| Formula | Symmetry | Theory | Result |
|---|---|---|---|
| Ba2CuSn2F14 | C2/c | r2SCAN | electron effective mass along [010] 8.2 m0 |
| ZnAgBaGe₂ | I-4m2, tetragonal | r2SCAN | bare Drude plasma energy 4.47 eV; minimum unscreened plasma energy over polarizations 4.25 eV; first (lowest) plasmon energy 12.13 eV; percentage of solar radiation absorbed by an opaque slab 49 %; VLT (10 nm film) 29 %; width of the hyperbolic region 0.00 eV |